Computed values

compound	symmetry	method	net moment [μB/atom]
TcAu$_{2}$Tl$_{5}$	#12	r2SCAN	0.0